Computed values

Q: What does HSE06 give for Al2CuTa3 [Pm, #6]?
A: The calculated E_g is 0.00 eV.

Task: estimate the optB86b-vdW result for Ta2Se5 [Cmmm].
Answer: density of electronic states g(E) within roughly 0.2 eV on either side of the Fermi level 0.598 states/eV per atom